Computed values

| compound | case | functional | remark | stable defect charge at EF − EV = 0, with EV that of a-InGaZnO4 [e] | charge state of lowest formation energy at the conduction band minimum of amorphous InGaZnO4 [e] |
|---|---|---|---|---|---|
| interstitial Cl near the interface of amorphous SiO2 on amorphous InGaZnO4 | 0.1 Å into the amorphous InGaZnO4 from interface 2, bonded to 1 O at charge +1, bonded to 1 In + 1 Si at charge -1 | r²SCAN | one site in one model; shallow levels aren't counted | 1 | -1 |